formula, case, theory, remark, result
amorphous In-Ga oxide (In:Ga = 3:1), "In atom (bonded to 4 O at 2.04 to 2.14 Å), defect-free, quenched sample 6", LAK on r²SCAN geometries, "such values missed their lab check, which had only other elements; a learned potential made the glass", ¹¹⁵In quadrupole coupling C_Q (eQV_zz/h) 341 MHz
amorphous In2O3, "In atom (bonded to 6 O; 2.62 Å from the defect) at an O vacancy with one H 2.1 Å away (charge -1; as H on metal; the missing O was bonded to 3 In; the metals nearest to the vacant site are In at 1.6 Å, In at 1.8 Å, In at 2.1 Å, In at 3.6 Å and In at 3.8 Å)", r²SCAN, "such values missed their lab check, which had only other elements; a learned potential made the glass; it may ionize in a larger cell; metals trap two of the electrons, and in HSE06 such forms are almost never as stable as charge +1", ¹¹⁵In quadrupole coupling C_Q (eQV_zz/h) -272 MHz; electric field gradient asymmetry parameter 0.56
a-InGaO (In:Ga = 2:1), "In atom (bonded to 5 O; 3.00 Å from the defect) at interstitial H (charge -1; as a hydroxyl; nearest metals Ga at 2.4 Å, In at 2.5 Å, In at 2.7 Å, In at 2.9 Å and In at 3.0 Å)", LAK on r²SCAN geometries, "such values missed their lab check, which had only other elements; a learned potential made the glass; the structure isn't a minimum in HSE06; it may ionize in a larger cell; metals trap two of the electrons, and in HSE06 such forms are almost never as stable as charge +1", ¹¹⁵In quadrupole coupling C_Q (eQV_zz/h) 327 MHz
a-InGaO (In:Ga = 1:2), "In atom (bonded to 5 O at 2.06 to 2.21 Å), defect-free, quenched sample 3", LAK on r²SCAN geometries, "such values missed their lab check, which had only other elements; a learned potential made the glass", ¹¹⁵In quadrupole coupling C_Q (eQV_zz/h) -118 MHz
amorphous In-Zn oxide (In:Zn = 5:1), "In atom (bonded to 6 O; 3.83 Å from the defect) at an O vacancy (charge +2; the missing O was bonded to 3 In and 1 Zn; nearest metals Zn at 1.3 Å, In at 2.3 Å, In at 2.4 Å, In at 2.9 Å and Zn at 3.2 Å)", HSE06 on r²SCAN geometries, "such values missed their lab check, which had only other elements; a learned potential made the glass; includes a lasting rearrangement of the glass", ¹¹⁵In quadrupole coupling C_Q (eQV_zz/h) 176 MHz
a-InZnO (In:Zn = 2:1), "In atom (bonded to 5 O; 3.52 Å from the defect) at an O vacancy (charge 0; the missing O was bonded to 3 In; nearest metals In at 1.3 Å, In at 1.7 Å, In at 3.4 Å, Zn at 3.5 Å and In at 3.5 Å)", r²SCAN, "such values missed their lab check, which had only other elements; a learned potential made the glass; the structure isn't a minimum in HSE06; it may ionize in a larger cell; includes a lasting rearrangement of the glass; the sign means little, as η is near 1", ¹¹⁵In quadrupole coupling C_Q (eQV_zz/h) 128 MHz; electric field gradient asymmetry parameter 0.98
amorphous oxide with a metal composition of In:Ga:Zn = 3:2:1, "In atom (bonded to 5 O; 2.55 Å from the defect) at an O vacancy (charge +2; the missing O was bonded to 2 In, 1 Ga and 1 Zn; nearest metals In at 2.4 Å, In at 2.5 Å, Ga at 2.6 Å, Zn at 2.9 Å and Zn at 3.0 Å)", HSE06 on r²SCAN geometries, "such values missed their lab check, which had only other elements; a learned potential made the glass", ¹¹⁵In quadrupole coupling C_Q (eQV_zz/h) -290 MHz
a-InZnO (In:Zn = 1:3), "In atom (bonded to 6 O; to 4 O without the defect; 2.59 Å from the defect) at interstitial H (charge +1; as a hydroxyl; nearest metals Zn at 2.3 Å, Zn at 2.5 Å, In at 2.6 Å, In at 2.9 Å and Zn at 2.9 Å)", LAK on r²SCAN geometries, "such values missed their lab check, which had only other elements; a learned potential made the glass; includes a lasting rearrangement of the glass", ¹¹⁵In quadrupole coupling C_Q (eQV_zz/h) -236 MHz
amorphous oxide with a metal composition of In:Ga:Zn = 2:1:3, "In atom (bonded to 5 O; to 6 O without the defect; 3.80 Å from the defect) at interstitial H (charge -1; as a hydroxyl; nearest metals In at 2.3 Å, In at 2.5 Å, Zn at 2.5 Å, Zn at 2.6 Å and Zn at 2.7 Å)", HSE06 on r²SCAN geometries, "such values missed their lab check, which had only other elements; a learned potential made the glass; metals trap two of the electrons, and in HSE06 such forms are almost never as stable as charge +1", ¹¹⁵In quadrupole coupling C_Q (eQV_zz/h) 145 MHz
amorphous oxide with a metal composition of In:Ga:Zn = 3:1:1, "In atom (bonded to 4 O at 2.05 to 2.10 Å), defect-free, quenched sample 5", LAK on r²SCAN geometries, "such values missed their lab check, which had only other elements; a learned potential made the glass", ¹¹⁵In quadrupole coupling C_Q (eQV_zz/h) 222 MHz
amorphous In-Ga-Zn oxide (In:Ga:Zn = 5:1:3), "In atom (bonded to 6 O; 2.61 Å from the defect) at two interstitial H from a split H2 (charge 0; as one H on metal and a hydroxyl; the metals nearest to either H are Zn at 1.7 Å, Zn at 2.0 Å, In at 2.5 Å, In at 2.6 Å and In at 2.6 Å)", LAK on r²SCAN geometries, "such values missed their lab check, which had only other elements; a learned potential made the glass; the sign means little, as η is near 1", ¹¹⁵In quadrupole coupling C_Q (eQV_zz/h) 159 MHz
a-InGaO (In:Ga = 1:1), "In atom (bonded to 5 O; 3.71 Å from the defect) at an O vacancy (charge +2; the missing O was bonded to 3 Ga; nearest metals Ga at 2.0 Å, Ga at 2.2 Å, Ga at 2.3 Å, Ga at 3.2 Å and In at 3.5 Å)", HSE06 on r²SCAN geometries, "such values missed their lab check, which had only other elements; a learned potential made the glass", ¹¹⁵In quadrupole coupling C_Q (eQV_zz/h) 204 MHz
low-density a-InGaZnO4 (ρ = 5.24 g/cm³), "In atom (bonded to 4 O and 1 H; to 5 O without the defect; 2.09 Å from the defect) at an O vacancy with one H 3.7 Å away (charge -1; as H on metal; the missing O was bonded to 1 In and 2 Zn; the metals nearest to the vacant site are In at 1.7 Å, Zn at 1.8 Å, Zn at 1.9 Å, Zn at 2.5 Å and Zn at 3.2 Å)", HSE06 on r²SCAN geometries, "such values missed their lab check, which had only other elements; a learned potential made the glass; metals trap two of the electrons, and in HSE06 such forms are almost never as stable as charge +1", ¹¹⁵In quadrupole coupling C_Q (eQV_zz/h) -242 MHz
amorphous In-Ga-Zn oxide (In:Ga:Zn = 10:1:1), "In atom (bonded to 6 O; 3.84 Å from the defect) at interstitial H (charge +1; as a hydroxyl; nearest metals In at 2.6 Å, Ga at 2.7 Å, In at 2.7 Å, In at 3.3 Å and In at 3.4 Å)", r²SCAN, "such values missed their lab check, which had only other elements; a learned potential made the glass; includes a lasting rearrangement of the glass", ¹¹⁵In quadrupole coupling C_Q (eQV_zz/h) -205 MHz; electric field gradient asymmetry parameter 0.78
amorphous In-Zn oxide (In:Zn = 1:2), "In atom (bonded to 5 O; 2.45 Å from the defect) at an O vacancy holding one H (charge -1; as H on metal; the missing O was bonded to 3 In and 1 Zn; nearest metals In at 2.2 Å, In at 2.2 Å, Zn at 2.3 Å, In at 2.3 Å and In at 3.1 Å)", HSE06 on r²SCAN geometries, "such values missed their lab check, which had only other elements; a learned potential made the glass; it may ionize in a larger cell; metals trap two of the electrons, and in HSE06 such forms are almost never as stable as charge +1", ¹¹⁵In quadrupole coupling C_Q (eQV_zz/h) 212 MHz
a-InZnO (In:Zn = 1:5), "In atom (bonded to 5 O; 2.90 Å from the defect) at interstitial H (charge +1; as a hydroxyl; nearest metals Zn at 2.3 Å, Zn at 2.3 Å, Zn at 2.6 Å, Zn at 2.6 Å and Zn at 2.7 Å)", LAK on r²SCAN geometries, "such values missed their lab check, which had only other elements; a learned potential made the glass", ¹¹⁵In quadrupole coupling C_Q (eQV_zz/h) 190 MHz
amorphous In-Ga-Zn oxide (In:Ga:Zn = 4:1:1), "In atom (bonded to 6 O at 2.12 to 2.28 Å) (the lower in coupling of 2 such), defect-free, quenched sample 6", LAK on r²SCAN geometries, "such values missed their lab check, which had only other elements; a learned potential made the glass", ¹¹⁵In quadrupole coupling C_Q (eQV_zz/h) 142 MHz
a-InZnO (In:Zn = 1:1), "In atom (bonded to 5 O at 2.03 to 2.18 Å), defect-free, quenched sample 5", LAK on r²SCAN geometries, "such values missed their lab check, which had only other elements; a learned potential made the glass", ¹¹⁵In quadrupole coupling C_Q (eQV_zz/h) -155 MHz
a-InGaO (In:Ga = 1:5), "In atom (bonded to 6 O; 3.21 Å from the defect) at interstitial H (charge +1; as a hydroxyl; nearest metals Ga at 2.5 Å, In at 2.6 Å, Ga at 2.6 Å, In at 2.6 Å and Ga at 2.7 Å)", HSE06 on r²SCAN geometries, "such values missed their lab check, which had only other elements; a learned potential made the glass", ¹¹⁵In quadrupole coupling C_Q (eQV_zz/h) 228 MHz
amorphous oxide with a metal composition of In:Ga:Zn = 2:3:1, "In atom (bonded to 5 O; to 4 O without the defect; 2.59 Å from the defect) at interstitial H (charge +1; as a hydroxyl; nearest metals Ga at 2.5 Å, In at 2.6 Å, In at 2.6 Å, In at 2.8 Å and Zn at 3.2 Å)", LAK on r²SCAN geometries, "such values missed their lab check, which had only other elements; a learned potential made the glass; includes a lasting rearrangement of the glass", ¹¹⁵In quadrupole coupling C_Q (eQV_zz/h) -337 MHz
amorphous oxide with a metal composition of In:Ga:Zn = 2:1:2, "In atom (bonded to 4 O; 3.36 Å from the defect) at interstitial H (charge -1; as a hydroxyl; nearest metals Zn at 2.5 Å, In at 2.8 Å, In at 3.0 Å, In at 3.1 Å and Zn at 3.2 Å)", HSE06 on r²SCAN geometries, "such values missed their lab check, which had only other elements; a learned potential made the glass; metals trap two of the electrons, and in HSE06 such forms are almost never as stable as charge +1", ¹¹⁵In quadrupole coupling C_Q (eQV_zz/h) 240 MHz